Ru (0001), bare, reaction Ta(NMe2)5 → Ta(NMe2)4* + NMe2* (Ta(NMe2)5 = pentakis(dimethylamido)tantalum) at a full inhibitor layer of aniline (bound by aniline → C6H6N* + ½ H2; 1.9 per nm²), less one molecule per cell,, 1.57 nm² cell by r²SCAN+rVV10 (remark: not checked against measurements; an unconfirmed saddle) → transition-state energy referenced to the reactants at infinite separation -0.88 eV, activation barrier from the adsorbed state 0.51 eV, transition-state destabilization by the inhibitor (positive if raised), inhibited minus uninhibited surface at their respective best sites 1.44 eV
OH-terminated amorphous SiO2 (4.1 OH nm⁻²), reaction O-[C3H9Si]* + HfCpCl3 → O-Hf(C5H5)Cl2* + [C3H9Si]Cl (HfCpCl3 = trichloro(cyclopentadienyl)hafnium) at a full inhibitor layer of (dimethylamino)trimethylsilane (bound by SiMe3(NMe2) + H* → SiC3H9* + C2H7N; 2.8 per nm²), less one molecule per cell,, 1.45 nm² cell by ωB97M-V//r²SCAN+rVV10 (remark: not checked against measurements; one patch of a glass that a learned potential made; the slab has a lower form) → transition-state energy referenced to the reactants at infinite separation 0.86 eV, activation barrier from the adsorbed state 1.70 eV, reaction energy before product desorption, relative to the separated reactants -0.14 eV, net reaction energy with reactants and products at infinite separation -0.25 eV
OH-terminated amorphous Al2O3 (7.2 OH nm⁻²), reaction O-H* + Mo(PhEt)2 → O-Mo(PhEt)(PhEt·H)* (Mo(PhEt)2 = bis(ethylbenzene)molybdenum) at a full inhibitor layer of acetylacetone (enol) (bound by Hacac + OH* → C5H7O2* + H2O; 3.6 per nm²), less one molecule per cell,, 1.11 nm² cell by optB88-vdW//r²SCAN+rVV10 (remark: not checked against measurements; a lower path may exist; an unconfirmed saddle; one patch of a glass that a learned potential made; the slab has a lower form) → transition-state energy referenced to the reactants at infinite separation 2.04 eV, transition-state destabilization by the inhibitor (positive if raised), inhibited minus uninhibited surface at their respective best sites 2.01 eV
amorphous Si3N4 surface with 4.3 NH2 nm⁻² and 4.3 NH nm⁻², reaction RuCpEt(CO)2 → Ru(C5H5)Et(CO)* + CO (RuCpEt(CO)2 = dicarbonyl(cyclopentadienyl)(ethyl)ruthenium) at a full inhibitor layer of acetic acid (bound by AcOH + NH2* → C2H3O2* + NH3; 4.3 per nm²), less one molecule per cell,, 1.16 nm² cell by ωB97M-V//r²SCAN+rVV10 (remark: not checked against measurements; an unconfirmed saddle; its edge-sharing tetrahedra may be unusually reactive; one patch of a glass that a learned potential made; the slab has a lower form) → transition-state energy referenced to the reactants at infinite separation 1.15 eV, activation barrier from the adsorbed state 2.09 eV, transition-state destabilization by the inhibitor (positive if raised), inhibited minus uninhibited surface at their respective best sites -0.01 eV